Computed values

When In3GaAlSb5 (R3m) is calculated with r²SCAN, the lowest zone-center optical phonon frequency (negative if imaginary) is 28.47 1/cm.

When Au4Li (I4/mmm) is calculated with r²SCAN, the volume is 17 A^3/atom.

When Sb2OSe2 (C2/m) is calculated with HSE06+D3(BJ) (remark: doubtful), the direction-averaged hole mass m_h (harmonic mean) is 0.643 m_e.

When MgY2ZrN4 (I-42m) is calculated with HSE06, the K_0 is 121 GPa.

We ran PBEsol on PdAu2Zn (I-4m2) (at the lattice parameters of NiAu2Zn) and found that its density of states within about 0.2 eV of the Fermi energy is 0.242 states/eV per atom, its average Fermi velocity is 10.92 10⁵ m/s, its unscreened plasma energy averaged over polarisation directions is 7.285 eV, its ω_p (basal plane) is 6.312 eV, its bare c-axis plasma frequency ω_p,c is 8.919 eV and its (ρλ)_avg over directions is 10.27 10⁻¹⁶ Ω m².

We ran MACE-MPA-0 (machine-learned potential) on Ca2CdSnN (P4/mmm) and found that its lowest zone-center optical phonon frequency (negative if imaginary) is 19.07 1/cm.

When SrMgPdGe2 (F222) is calculated with optB86b-vdW, the volume is 21 A^3/atom.

When In2GaTeSe2 (P3m1) (+1.6% [11-20] uniaxial strain) is calculated with HISS, the theoretical band gap E_g is 0.9 eV.

When Ag5Sn (R32) is calculated with rSCAN, the volume is 18 A^3/atom.

We ran HSE06 on Ag5SnSb (P4/mmm) and found that its ΔE_f is 0.0 eV atom⁻¹.

When CsF2 (I4/mmm) ([110], [001] shear strain component = +3.6%) is calculated with PBEsol, the density of states within about 0.2 eV of the Fermi energy is 0.460 states/eV per atom, the average Fermi velocity is 4.975 10⁵ m/s, the E_strained − E_unstrained is 0.823 meV per atom and the shear stress component is 0.359 GPa.

When Ta3Rh5 (Amm2) (at the lattice parameters of Mo3Rh5) is calculated with r²SCAN, the room-temperature resistivity is 48 uOhm cm.